Calculated properties

crystal & system & method & remark & ¹⁷O quadrupole coupling constant (C_Q) [MHz] \\
\hline
InGaZnO$_{4}$ (amorphous, low density, 5.24 g/cm³) & O atom (bonded to 2 In and 2 Zn at 1.99 to 2.26 Å), undefected host, quenched structure no. 1 & HSE06 on r2SCAN geometries & such values missed their lab check; a learned potential made the glass & -1.68 \\